Simulation summary

At the r2SCAN meta-GGA level, Ti3Fe2Sb2 (R3m) shows a formation energy of -0.25 eV per atom.

At the r2SCAN meta-GGA level, La<sub>4</sub>C (Pm-3m) shows a formation energy of 0.04 eV per atom.